First-principles data

With HISS, we obtain for the (010) surface of Cd2Hg2STe3 in Cm (6.7 Å film) (remark: doubtful: it includes the strain energy of another functional's geometry) a surface energy of 0.23 J/m².

With SOGGA, we obtain for the (110) surface of ScCu2Al in Fm-3m (6.5 Å film) a surface energy of 1.76 J/m².

Calculations on the (11-20) surface of HfTiV2N4 in R3m (4.5 Å film) with PBEsol yield a surface energy of 2.64 J/m².

Calculations on the (10-10) surface of PdGaO2 in R-3m (8.4 Å film) with r²SCAN yield a surface energy of 1.91 J/m².

With HISS, we obtain for the (010) surface of intermetallic Sr3Mg2Al4 in C2/m, No. 12 (9.6 Å film) (remark: doubtful: it includes the strain energy of another functional's geometry) a surface energy of 0.71 J/m².

Calculations on the (10-11) surface of intermetallic Zr6Mn7 in R-3m, No. 166 (8.4 Å film) with PBEsol (remark: doubtful: the cells may be in different spin or electronic states, so their differences needn't come from the stated change) yield a surface energy of 2.43 J/m².

With PBEsol, we obtain for the (010) surface of cadmium mercury telluride Cd2HgTe3 in Cc, No. 9 (6.9 Å film) a surface energy of 0.24 J/m².

With HSE06, we obtain for the (110) surface of intermetallic Ti3Ir2Pt in P4/mmm, No. 123 (8.1 Å film) (remark: doubtful: it includes the strain energy of another functional's geometry) a surface energy of 2.32 J/m².

With PBEsol, we obtain for the (100) surface of cesium magnesium chloride Cs2MgCl4 in I4/mmm, No. 139 (7.6 Å film) a surface energy of 0.21 J/m².

With PET-MAD-S 1.6 (machine-learned potential), we obtain for the (100) surface of Pd3Au8 in C2/m (8.6 Å film) a surface energy of 1.32 J/m².

With MACE-MPA-0 (machine-learned potential), we obtain for the (11-20) surface of intermetallic FeCo5Pd in R3m, No. 160 (6.3 Å film) a surface energy of 2.09 J/m².

With r²SCAN+SOC, we obtain for the (10-10) surface of intermetallic ScAuIn in P-62m, No. 189 (4.4 Å film) (remark: doubtful: it includes the strain energy of another functional's geometry) a surface energy of 1.27 J/m².

With MACE-MPA-0 (machine-learned potential), we obtain for the (010) surface of Sc2NiAs in Amm2 (9.1 Å film) a surface energy of 1.43 J/m².

With PBEsol, we obtain for the (110) surface of lanthanum copper oxide La3CuO6 in P2/m, No. 10 (9.5 Å film) a surface energy of 0.74 J/m².

Calculations on the (010) surface of Ag2Cu3In in Cm (6.1 Å film) with LDA (remark: doubtful: it includes the strain energy of another functional's geometry) yield a surface energy of 1.25 J/m².

With r²SCAN, we obtain for the (110) surface of Ga2SiS in I-42d (5.9 Å film) a surface energy of 0.82 J/m².